Task: estimate the rev-vdW-DF2 result for a van der Waals stack of two oppositely oriented SnS2 monolayers in the AbC AcB arrangement (strain: +4% biaxial, stacking order: bottom → top, anions: uppercase) (remark: not checked against measurements; sensitive to the choice of valence shells).
Answer: vdW gap d_vdW (atomic plane to atomic plane) 2.817 Å

Task: estimate the r2SCAN+rVV10 result for Si(OEt)4 adsorbed on α-cristobalite SiO2(101) with 2.4 OSiMe3 and 2.4 OH per nm² (molecular adsorption, coverage 0.61 nm⁻²) (remark: one of several forms of this termination).
Answer: adsorbate net charge from Bader analysis 0.01 e and ΔE_vac on adsorption -0.34 eV

Q: What does RPBE//rev-vdW-DF2 give for the reaction MoI4* → MoI3* + I* on Si-terminated Mo3Si(110) (remark: it probably has a faster way to split)?
A: The barrier height from the adsorbed reactant to the transition state is 0.33 eV and the saddle-point energy with respect to the gaseous reactant is -1.71 eV.

Q: What does harmonic transition-state theory on RPBE//rev-vdW-DF2 give for the surface reaction CHOH_ads → CH_ads + OH_ads on TaSi2(10-12), Si termination (remark: the surface itself rearranges)?
A: The 200 °C forward rate constant, log10(k/s⁻¹) is 10.1, the 300 °C forward rate constant, log10(k/s⁻¹) is 10.7 and the 400 °C forward rate constant, log10(k/s⁻¹) is 11.1.

Task: estimate the r2SCAN-D4//PBE0-D3(BJ) result for the gas-phase reaction NiCl2(cod) → NiCl(cod) + Cl (cod: 1,5-cyclooctadiene) (remark: a ground state's spin is unsure).
Answer: bond-breaking enthalpy at 298 K 253.0 kJ mol⁻¹

Task: estimate the transition-state theory on HSE06-D3(BJ)//r2SCAN+rVV10 with a ωB97M-V cluster correction result for the etch step (*Ge)SiCl3 + Cl(g) → *Ge• + SiCl4(g) (Cl• breaking the last Si-Ge back bond, from the Si side; once the site has reacted with 2 Cl2; Ge in place of three of the site's Si neighbours) on dimer-reconstructed Si(100)-(2×1) surface with each dimer atom capped by one Cl (lateral cell area of 1.18 nm²) (remark: r2SCAN+rVV10 missed its lab check on barriers; a lower path may exist; includes the strain of a crowded layer; semilocal DFT tends to lower or remove radicals' barriers).
Answer: log10 of the kinetic constant in s⁻¹ for the adsorbed molecule passing over the barrier at 25 °C -0.5 and log10 of the kinetic constant in s⁻¹ for the adsorbed molecule passing over the barrier at 250 °C 5.2

Task: estimate the LAK on r2SCAN geometries result for an In atom (neighbours O at 2.10, 2.11, 2.16, 2.17 and 2.22 Å; nearest metal In at 3.15 Å; 2.14 Å from the defect) at an O vacancy (charge +2; the missing O was bonded to 4 In; nearest metals In at 2.1 Å, In at 2.5 Å, In at 2.6 Å, In at 2.7 Å and Zn at 3.6 Å) in amorphous In-Ga-Zn oxide (In:Ga:Zn = 2:1:1) (remark: such values missed their lab check, which had only other elements; a learned potential made the glass).
Answer: ¹¹⁵In quadrupole coupling C_Q (eQV_zz/h) 216 MHz and ηQ 0.85

Task: estimate the rev-vdW-DF2//r2SCAN+rVV10 result for BMe3 adsorbed on hydroxylated α-Al2O3(0001), with 15.3 bridging OH per nm² (molecular adsorption, coverage 0.73 nm⁻²) (remark: not checked against measurements).
Answer: energy of adsorption, negative when adsorption is favorable -0.49 eV

Task: estimate the HSE06 on r2SCAN geometries result for a Ga atom (bonded to 4 O and 1 H; to 5 O without the defect; 1.89 Å from the defect) at an O vacancy holding one H (charge -1; as H on metal; the missing O was bonded to 3 Ga; nearest metals Ga at 1.6 Å, In at 1.8 Å, Ga at 2.1 Å, Ga at 3.1 Å and Ga at 3.4 Å) in amorphous In-Ga-O with In:Ga = 1:5 (remark: such values missed their lab check; a learned potential made the glass; metals trap two of the electrons, and in HSE06 such forms are almost never as stable as charge +1).
Answer: ⁷¹Ga QCC (C_Q) -28.4 MHz

Q: What does PBE0-D3(BJ)//ωB97X-D3(BJ) give for gaseous RuF(OH) (name: fluoro(hydroxo)ruthenium) (remark: not checked against measurements)?
A: The IP_vert is 9.77 eV, the EA (vertical) is 1.48 eV, the adiabatic electron affinity Eea is 1.59 eV and the VDE (anion) is 1.72 eV.

Q: What does HSE06 (relaxed in HSE06) give for a molecule of O2 occupying an interstice of a low-density amorphous InGaZnO4 network (mass density 5.24 g/cm³) (void-adjacent site where it sits as triplet O2 in charge state 0, neither O bonded to a metal) (remark: a learned potential made the glass; not checked against measurements, and a related check on crystals missed; one site in one model)?
A: The (−/2−) double acceptor level below the conduction band is 0.73 eV.

Task: estimate the r2SCAN+rVV10 result for F/W(110) with 3.5 F atoms nm⁻² adsorbed on the originally clean surface (lateral cell area of 0.85 nm²).
Answer: avg. Bader partial charge prior to modification, surface W binding 1 added F -0.07 e, mean net atomic charge (Bader) after modification, surface W with 1 added F neighbours 0.25 e, mean W–W back-bond length before modification, for back bonds that stay intact, surface W bonded to 1 of the added F 2.717 Å and mean bond distance from surface W carrying 1 added F to its back-bonded W neighbours, intact bonds, after modification 2.740 Å

Q: What does r2SCAN-D4//ωB97X-D3(BJ) give for the gas-phase ion-pair formation e⁻ + SiEt(OMe) → Si(OMe)⁺ + C2H5⁻ + e⁻ (remark: not checked against measurements)?
A: The minimum energy thermochemically required for the reaction at 0 K is 9.50 eV.

Q: What does r2SCAN give for Ge_Ga at the (111) intrinsic stacking fault in GaSb (gallium antimonide) (F-43m) (charge state +1) (remark: not checked against measurements)?
A: The dopant segregation energy at the site closest to the fault plane, taken from the side of the polar fault with the lower dopant energy, negative values meaning segregation is favored is -0.003 eV and the dopant segregation energy at the most favorable site near the fault, taken from the side of the polar fault with the lower dopant energy, negative values meaning segregation is favored is -0.004 eV.

Task: estimate the ωB97M-V/C-PCM//B3LYP-D4 result for Si–Si bond breaking by HF attack on Si(SiH3)2(OH)-SiH3 in water (cluster model for Si) (with 4 extra explicit water molecules and 1 M etchant, via an associative route) (remark: this method missed its lab check).
Answer: ΔG‡ at 25 °C (maximum rise in G from the reactants or any prior minimum) 103.9 kJ mol⁻¹ and log10 of the reaction rate per bond in 1/s from the Eyring equation at 25 °C with 1 M etchant -5.4

Q: What does r2SCAN give for B at the N position (B_N) in anosovite-type tantalum(V) nitride (Wyckoff position 4c, coordinated by 4 Ta at an average distance of 2.14 Å)?
A: The shortest B–N bond length, q = +6 is 1.48 Å, the boron displacement from the lattice site in the +6 charge state is 3.21 Å, the shortest B–N bond length, q = +5 is 1.47 Å, the boron displacement from the lattice site in the +5 charge state is 3.21 Å, the shortest B–N bond length, q = +2 is 1.44 Å and the boron displacement from the lattice site in the +2 charge state is 2.29 Å.